{"formula": "Ba2La2O2Se3", "sg": "C2/m", "xc": "SevenNet-0 (machine-learned potential)", "volume [Å³/atom]": 29}
{"formula": "Ba4SSe3", "sg": "No. 123", "xc": "PET-OMat-S (machine-learned potential)", "shear modulus (Hill average) [GPa]": 21.46, "Young's modulus (Hill average) [GPa]": 53.80, "elastic constant C11 [GPa]": 63.30, "elastic constant C12 [GPa]": 31.55, "elastic constant C13 [GPa]": 14.14, "elastic constant C33 [GPa]": 80.95}
{"formula": "Ga5In3P8", "sg": "No. 156", "xc": "MACE-MPA-0 (machine-learned potential)", "energy of formation [eV/atom]": -0.3}
{"formula": "GaIn3SSe2Te", "sg": "No. 8", "xc": "SevenNet-0+D3(BJ) (machine-learned potential)", "energy of formation [eV/atom]": -0.5}